Simulation summary

| crystal | space group | theory | result |
|---|---|---|---|
| YCo₉Al₂ | P4/mbm | DFT-r2SCAN | net magnetization 1.08 T; spin polarization of the density of states at the Fermi level -66 % |
| C18H22CuN4O6 | P-1 | r2SCAN+rVV10 | net magnetization 0.025 T |
| Li3Cu4CoO8 | C2/m | r2SCAN+U | net magnetization 0.14 T; spin polarization of the density of states at the Fermi level 60 % |
| Co₂NiGa₂ | Cmcm | DFT-r2SCAN | net magnetization 0.53 T; spin polarization of the density of states at the Fermi level -15 % |
| TlCr(SO₄)₂ | P3̄ | r2SCAN+U | net magnetization 0.21 T |
| PbIn2UBr8 | P-1 | r2SCAN+U | net magnetization 0.050 T |
| Tl2Ni(H2P2O7)2·2H2O | P-1 | r2SCAN+U+rVV10 | net magnetization 0.067 T |
| ZrMnSb₂ | P3̄m1 | DFT-r2SCAN | net magnetization 0.52 T; spin polarization of the density of states at the Fermi level -8 % |
| Mg₂Ni₆B | Fm3̄m | DFT-r2SCAN | net magnetization 0.066 T; spin polarization of the density of states at the Fermi level -77 % |
| RhIrAsO₆ | P3̄1c | DFT-r2SCAN | net magnetization 0.12 T; spin polarization of the density of states at the Fermi level -73 % |
| MnNiCuIn | F-43m | DFT-r2SCAN | net magnetization 0.88 T; spin polarization of the density of states at the Fermi level -21 % |
| NiRh₄Al₃ | P4/mmm | DFT-r2SCAN | net magnetization 0.20 T; spin polarization of the density of states at the Fermi level -37 % |
| CeYCu2Si2 | P-3m1 | DFT-r2SCAN | net magnetization 0.11 T; spin polarization of the density of states at the Fermi level 50 % |
| SrAm₃V₄O₁₆ | P4̄m2 | DFT-r2SCAN | net magnetization 0.19 T; spin polarization of the density of states at the Fermi level 1 % |
| Sr8InAl2 | Immm | DFT-r2SCAN | net magnetization 0.018 T; spin polarization of the density of states at the Fermi level 28 % |
| CsNa₄Au₃F₁₂ | Im3̄ | DFT-r2SCAN | net magnetization 0.078 T; spin polarization of the density of states at the Fermi level 100 % |